formula; space group; method; plasma frequency [eV]; rms Fermi velocity [×10⁵ m/s]; resistivity times mean free path [×10⁻¹⁶ Ω m²]; lowest plasma frequency [eV]; highest plasma frequency [eV]; resistivity times mean free path along best axis [×10⁻¹⁶ Ω m²]
YNiB₄; Pbam; r²SCAN; 3.16; 3.63; 18.9; 2.19; 4.07; 11.9